Cr-Ru compound CrRu₃ (Pmmn), (001) facet, 13.8 Å thin film / mBEEF (remark: doubtful: it includes the strain energy of another functional's geometry) / surface energy 2.56 J/m^2